Computed values

Ba3Rh4In4 [I-43m, No. 217] was studied in r²SCAN, where its absorption cross section per unit volume of a small sphere in water from 400 to 700 nm equals 22 μm²/μm³ and its absorption cross section per unit volume of a small sphere in water from 700 to 1350 nm equals 7.2 μm²/μm³.

Within r²SCAN, NH4RbBr2 [I4_1/amd, No. 141] is found to have a ΔEf of -0.91 eV per atom.

kagome KV3Sb5 was studied in r2SCAN+rVV10, where its orbital-resolved DOS at EF for V 3d (eV⁻¹ per V atom) equals 0.57, its orbital-resolved DOS at EF for Sb 5s (eV⁻¹ per Sb atom) equals 0.015 and its orbital-resolved DOS at EF for Sb 5p (eV⁻¹ per Sb atom) equals 0.20.

Within r²SCAN, the 237Np Mössbauer spectrum of Cs2AgNpI6 [P-3m1, No. 164] is found to have a Np isomer shift δ (vs. NpAl2) of 28 mm/s.